1. Mg4ZnS5 [R3m]: PBEsol softest optical mode frequency at q = 0 (negative if unstable) 43.40 cm-1
2. BaPt3Ni2 [P6/mmm]: PBEsol softest optical mode frequency at q = 0 (negative if unstable) 85.33 cm-1
3. Ta8ZrNb [P-1]: HSE06 heat of formation 0.06 eV atom⁻¹
4. ZnInGaGeN4 [Pm]: HISS+SOC theoretical direct gap E_g,dir 2.129 eV
5. PtTeI2 [P21/m]: rVV10 softest optical mode frequency at q = 0 (negative if unstable) 36.63 cm-1
6. BeHgZn2S4 [I-42m]: PBEsol softest optical mode frequency at q = 0 (negative if unstable) 60.38 cm-1, average ε_∞ 6.781, long-wavelength index of refraction (isotropic average) 2.604, optical anisotropy Δn (n_e − n_o) -0.110
7. Co4Sb4TeSe3 [R3]: r²SCAN theoretical band-gap energy 0.58 eV
8. LuInO3 [Imma]: BLYP+D3 (remark: doubtful: it includes the strain energy of another functional's geometry) heat of formation -2.62 eV atom⁻¹